formula; space group; functional; bulk modulus [GPa]
Sn2S3Se; R-3m, No. 166; PET-OMAD-S+D3(BJ) (machine-learned potential); 45
Zn2GaAl3O8; R-3m, No. 166; SevenNet-0 (machine-learned potential); 182
LiMg3; Fm-3m, No. 225; PET-OMAD-S (machine-learned potential); 31
WGeSi; I4mm; PET-OMat-S (machine-learned potential); 188
MgHg2Te3; I-4m2, No. 119; SevenNet-l3i5 (machine-learned potential); 34
Th2Ag; I4/mcm; DFT-PBEsol; 82
Si4GeC3; P-43m, No. 215; PET-OMAD-S (machine-learned potential); 159
Ta5Sb2As2; C2/m, No. 12; PET-OMAD-S (machine-learned potential); 119
InGaS3; R3c; PET-OMat-S (machine-learned potential); 67
CsKCl2; P4/mmm; PET-MAD-S 1.6 (machine-learned potential); 18
TiMoN2; P-3m1, No. 164; MACE-MPA-0 (machine-learned potential); 360
Na4Bi3SbSe8; R-3m; MACE-MPA-0 (machine-learned potential); 34